crystal  symmetry  case  functional  remark  result  experiment
Li2Pd4As  P4/mmm, tetragonal  -  r²SCAN  -  calculated density 8.47 g/cc; decomposition energy ΔEd (compound minus competing phases) 123 meV/atom; cohesive energy 3.61 eV per atom; D(EF) 0.40 per eV per atom  -
Mo2P  P2_1/m, monoclinic  (100) surface  r²SCAN  -  surface energy γ 2.22 J/m²  -
Ca2AgBiTe4  P2/m, monoclinic  -  r²SCAN+rVV10  -  cell volume per atom 30.9 Å3/atom  -
Cs2TeSeS  Cc, monoclinic  (110) surface  r²SCAN+rVV10  -  surface energy γ 0.28 J/m²  -
KAgAu  Pmma, orthorhombic  -  r²SCAN+rVV10  -  net magnetization 0.00 Bohr magnetons per atom  -
Li2Rh3Si5  Ibam, orthorhombic  -  r²SCAN  -  ratio of the second-largest to the largest principal plasma energy 0.97; fraction of incident solar radiation absorbed by a flat surface 48 %; visible light transmittance of a film 10 nm thick 30 %; −ε1/ε2 at 250 nm 0.00; reflectance R at λ = 250 nm 42 %; variation of reflectance R with polarisation at 250 nm 5 points  -
2H-WS2  P63/mmc  -  HSE06  -  calculated electronic band gap 1.53 eV  band gap = 1.35 eV (2H, single crystal, 300 K, indirect, optical absorption)
Si3As  C2/m, monoclinic  -  r²SCAN0  -  cell volume per atom 21.7 Å3/atom  -
BaIn4Se7  Pmn2_1, orthorhombic  temperature: 300  Boltzmann equation in r²SCAN  -  BTE-calculated mean phonon thermal conductivity κph at room temperature using the r²SCAN functional 0.40 W/(m K); lowest directional κL at room temperature (r2SCAN, phonon BTE) 0.32 W/(m K); lattice thermal conductivity anisotropy ratio κ_max/κ_min at room temperature (BTE, r2SCAN) 1.47; mean phonon Γ/ω (r2SCAN, 300 K) 3.7 %; relative coherence contribution to the lattice thermal conductivity at room temperature (r2SCAN) 31 %  -
Mg7NiO8  R-3m, rhombohedral  temperature: 300  Boltzmann equation in r²SCAN+U  without scattering by spins  r2SCAN+U direction-averaged lattice thermal conductivity κL at room temperature 25.6 W/(m K); smallest principal value of the lattice thermal conductivity tensor at room temperature from the Boltzmann transport equation with r²SCAN+U 16.39 W/(m K); ratio of maximum to minimum directional lattice thermal conductivity at room temperature from the Boltzmann transport equation with r2SCAN+U 1.84  -
BiRhTe  P2_13, cubic  temperature: 600, bands: hse06, carriers: holes, doping: 19  strained cells' levels (r²SCAN, without spin-orbit coupling)  -  hole deformation potential 1.8 eV  -
Ta3C2  R-3m  -  r²SCAN+rVV10  -  calculated density 14.90 g/cc; decomposition energy ΔEd (compound minus competing phases) 3 meV/atom; cohesive energy 8.82 eV per atom; D(EF) 0.24 per eV per atom  -
Zr6ReTe2  P-62m, hexagonal  -  r²SCAN+rVV10  -  cell volume per atom 21.7 Å3/atom  -
ZnAl2SnP4  I-42m, tetragonal  -  r²SCAN  -  bulk modulus K 82 GPa  -
Cs2PbGe  I41/a  -  r²SCAN  -  modulus of rigidity (G) 7 GPa; tensile modulus 17 GPa  -
As2Te2Se  R-3m, rhombohedral  temperature: 900, bands: hse06, carriers: electrons, doping: 19  r²SCAN's bands fitted to HSE06's (with spin-orbit coupling)  -  electronic band gap used (HSE06 hybrid functional, spin-orbit effects included) 0.62 eV  -
Ba8HfTi7O24  I4mm, tetragonal  -  r²SCAN  -  ΔHf -3.43 eV per atom  -
Bi5Pd2Ge3Sb5O30  P312, trigonal  -  Meep, on r²SCAN+rVV10 with the gap of HSE06  -  extinction ratio of the wire-grid polariser at a wavelength of 193 nm 50.2 dB; wire-grid transmittance T at λ = 193 nm 27 %  -
YZr2N3  P4/mmm, tetragonal  spin-orbit: if heavy  anisotropic Eliashberg theory in r²SCAN  -  anisotropic Eliashberg Tc (r2SCAN, with any spin-orbit correction) 13.7 K  -
Ba8SrO9  I4/mmm  -  HSE06  -  cell volume per atom 20.7 Å3/atom  -
K3Tc4O12  P4/mmm, tetragonal  -  r²SCAN+rVV10  -  net magnetization 0.00 Bohr magnetons per atom  -
Na4Tl4Al6Si6O24BrF  P23, cubic  -  HSE06  -  calculated direct gap Eg^dir 5.39 eV  -
SrCu2O3  Cmmm, orthorhombic  -  r²SCAN+U+rVV10  -  calculated density 5.58 g/cc; decomposition energy ΔEd (compound minus competing phases) 13 meV/atom  -
Ti4NbN4  I4/m, tetragonal  -  r²SCAN  -  electrical resistivity of a square nanowire 8 nm wide at room temperature (r2SCAN) 44.9 uOhm cm  -
YHfZrPt2AuSb4  I2_12_12_1, orthorhombic  -  r²SCAN with independent particles and HSE06's gap, where absorption reaches 1 per μm  by direct transitions alone, 0.19 eV above the indirect gap  photon energy at which the absorption coefficient reaches 1 μm⁻¹ 1.01 eV  -
Cs5Tl3Ni8Cr12O48  R3  temperature: 300  r²SCAN+U  without scattering by spins  largest principal value of the r2SCAN+U BTE lattice thermal conductivity tensor at room temperature 0.68 W/(m K); directionally averaged isotopically pure lattice thermal conductivity κ_lat at room temperature from the Boltzmann transport equation with r²SCAN+U 0.68 W/(m K); lattice thermal conductivity along the a axis at room temperature from the Boltzmann transport equation with r2SCAN+U 0.68 W/(m K); κ_lat,b (300 K, BTE, r²SCAN+U) 0.68 W/(m K); κph ∥ c (300 K, BTE, r2SCAN with Hubbard U) 0.66 W/(m K)  -
Fe2AlSi  Fm-3m, cubic  -  r²SCAN  -  ΔHf -0.25 eV per atom  -
BONH2  P1, triclinic  -  r²SCAN  -  bulk modulus K 44 GPa  -
La2Sc2O5  Imma, orthorhombic  -  Boltzmann transport in two models of scattering (r²SCAN's bands fitted to HSE06's, with spin-orbit coupling)  -  two-signed Seebeck coefficient S (T = 300 K) -22 μV K⁻¹  -
TiFeCo4Si2  P4/mmm, tetragonal  -  r²SCAN  -  bulk modulus K 223 GPa  -
HfTaSb  Pnma, orthorhombic  -  r²SCAN  -  net magnetization 0.00 Bohr magnetons per atom  -
Mg2Ni3Ge  P6_3/mmc, hexagonal  -  r²SCAN+rVV10  -  ΔHf -0.35 eV per atom  -